Simulation summary

With LDA on rescaled PBEsol geometries, we obtain for hexagonal cobalt(30-34) (P6_3/mmc) (unreconstructed, terrace ending in a close pair of planes, vicinal to (10-11), second lowest-energy edge termination in PBEsol, whose least coordinated atom is Co with 7 neighbours) (remark: not checked against measurements) a vacuum work function of 5.12 eV. Experimentally, Co (phase not stated) has a work function of 5 eV (typical literature value).